With r²SCAN-D4//ωB97X-D3(BJ), we obtain for the gas-phase dissociative ionization e⁻ + GaMe2(nBu) → GaMe(nBu) + CH3⁺ + 2 e⁻ (remark: not checked against measurements) a 0 K thermochemical threshold energy of 13.13 eV.

Calculations on the gas-phase ion-pair formation e⁻ + Ta(NEt2) → Ta⁻ + NEt2⁺ (rearranged) + e⁻ with B2GP-PLYP-D3(BJ)//ωB97X-D3(BJ) (remark: not checked against measurements; spin-contaminated; an atom's spin-orbit lowering may be too small) yield a 0 K thermochemical threshold energy of 8.86 eV.